H interstitial defect in a low-density amorphous InGaZnO4 network (5.24 g cm⁻³) (168-atom sample no. 5, Fermi level at the conduction band minimum, against ½H2) was studied in HISS (remark: a learned potential made the glass; not checked against measurements), where its min. E_f over sites (charge state +1) equals -0.61 eV, its defect formation energy at the lowest-energy site (q = -1, only the hydride counted for q = -1) equals 0.17 eV and its lowest formation energy over all sites for a hydroxyl next to two trapped electrons at charge -1 equals -0.49 eV.